Simulation summary

## Ti2Ni2Zn3 (space group R-3m), (10-11) surface, 10.7 Å film
vdW-DF2 results
work function φ: 3.72 eV

## hafnium mononitride, thin film exposing the (11-20) face, roughly 8 angstroms thick
r²SCAN results
work function φ: 3.71 eV